r2SCAN on r2SCAN+rVV10 geometries gives a surface O atom (bonded to Si, and to Sb of the adsorbate; 0.4 Å below the adsorbate-free surface's top heavy atom) beside the adsorbed product of the step O-SbCl2* + Sb(SiMe3)3 → O-SbCl(Sb(SiMe3)2)* + SiMe3Cl (earlier: SbCl3 binds at O-H and loses Cl as HCl) on α-cristobalite SiO2(101) with 4.9 Q³ silanols/nm² (0.61 nm⁻² coverage) (remark: the product may have lower forms) a Bader charge of O (ground state) of -1.48 e.

DFT (r2SCAN) predicts that a pair made of Y on the Zr site and Ge on the Zr site in monoclinic ZrO2 (defect charge of -1) has a Bader charge of O (mean over 2 atoms 3.1 Å from the defect's centre) of -1.33 e, a Bader charge of Zr (one atom 3.1 Å from the defect's centre) of 2.66 e, a Bader charge of O (mean over 2 atoms 3.4 Å from the defect's centre) of -1.31 e, a Bader charge of O (mean over 2 atoms 3.9 Å from the defect's centre) of -1.35 e, a Bader charge of O (one atom 4.2 Å from the defect's centre) of -1.37 e and a Bader charge of Zr (one atom 4.7 Å from the defect's centre) of 2.66 e.

r2SCAN on r2SCAN+rVV10 geometries predicts that a surface O atom (bonded to H and 2 Hf, and to Ti of the adsorbate; 0.1 Å above the adsorbate-free surface's top heavy atom) beside the adsorbed product of the step O-H* + Ti(OiPr)4 → O-Ti(OiPr)3* + iPrOH on (001)-oriented monoclinic HfO2 after surface hydroxylation (7.6 × 10¹⁴ OH/cm² in bridging sites) (0.95 nm⁻² coverage) (remark: the product may have lower forms) has a Bader charge of O (ground state) of -1.31 e and a Bader charge of O (with the core hole, counting its charge) of -1.01 e.

r2SCAN on r2SCAN+rVV10 geometries gives an O atom (bonded to Si and Ti of the surface) of reacted SO2 (split into 2 × O (on Si and Ti) and S (on Si and Ti)) on bare C54-TiSi2(001) (coverage 0.64 per nm²) (remark: the thin slab distorts; the surface is metastable, as it has a lower form; other products may be lower) a Bader charge of O (ground state) of -1.39 e, a Bader charge of O (with the core hole, counting its charge) of -0.89 e and an adsorbate's gain of Bader electrons with the core hole (which overstates the charge transfer) of 0.54.

DFT (r2SCAN) predicts that vanadium on the La site in hexagonal La2O3 (charge +2, atom: O with 5 La at 2.40 to 2.85 Å, 3.6 Å from the defect) has a Bader charge of O (ground state) of -1.40 e and a change in the Bader charge of O (from the perfect crystal) of 0.04 e.

r2SCAN on r2SCAN+rVV10 geometries predicts that an O atom (bonded to Mo) of intact adsorbed MoO2Cl2 on ZnO(10-10) (wurtzite, clean surface) (0.75 nm⁻² coverage) (remark: partly dissociated, with a bond stretched by over 18%; at best metastable, as a reacted form is lower; less sure, as electrons probably drifted into a level that the hole pulls down) has a Bader charge of O (with the core hole, counting its charge) of -0.49 e and an adsorbate's gain of Bader electrons with the core hole (which overstates the charge transfer) of 0.38.

r2SCAN on r2SCAN+rVV10 geometries predicts that a surface O atom (bonded to H and Al, and to B of the adsorbate; accepting an H bond from O; 0.1 Å below the adsorbate-free surface's top heavy atom; one of 2 alike) beside reacted BCl3 (split into BCl2 (on O) and Cl (on Al)) on hydroxylated α-Al2O3(0001), with 5.1 terminal OH and 5.1 bridging OH per nm² (coverage 0.73 per nm²) (remark: other products may be lower) has a Bader charge of O (ground state) of -1.48 e, a Bader charge of O (with the core hole, counting its charge) of -0.91 e and a range of the initial-state O 1s shifts over the like atoms (highest less lowest) of 0.20 eV.

r2SCAN on r2SCAN+rVV10 geometries predicts that a surface O atom (bonded to Ir, and to C of the adsorbate; 0.9 Å above the adsorbate-free surface's top heavy atom) beside intact adsorbed CF3 on (111) surface of iridium with 25% of its fcc hollows occupied by oxygen in a 2×2 superstructure (0.98 nm⁻² coverage) (remark: a bond of the surface opens) has a Bader charge of O (ground state) of -1.15 e and a Bader charge of O (with the core hole, counting its charge) of -0.70 e.